HISS run on PdPt3Si8 (C2/m) (remark: doubtful: the k-mesh, or the interpolation on it, may be too coarse) finished: density of states within about 0.4 eV of the Fermi energy = 0.228 states/eV per atom
HISS+SOC run on AuCa2Pd (Fm-3m), (110) facet, thickness t = 5.0 Å finished: E_vac − EF = 2.6 eV
SCAN run on GaRhSe3, neutral missing Rh atom in a sheet, 20-atom cell, chemical potentials of the pure elements (remark: doubtful: it includes the strain energy of another functional's geometry) finished: formation energy E_f = 2.6 eV
DFT-PBEsol run on AgCo3Ni2 (P-6m2), (11-20) facet, thickness t = 7.6 Å finished: E_surf = 2.1 J/m²
HSE06+D3 run on PPdS (Pbcn), atomically thin sheet, 2 ML finished: cleavage energy = 0.4 J/m²
DFT-r2SCAN run on Hf4TiC5, (100) film, about 7 Å thick ({310} on the underlying cubic axes), with Si for the outermost C finished: E_vac − EF = 3.8 eV
r2SCAN+D3(BJ)-ATM+SOC run on LaPtGeSi (P21/m), (110) surface, 9.0 Å film finished: E_vac − EF = 3.6 eV
HSE06+D3(BJ) run on Pd2SSeTe2 (P3m1), atomically thin sheet, 3 ML finished: calculated band gap Eg = 0.0 eV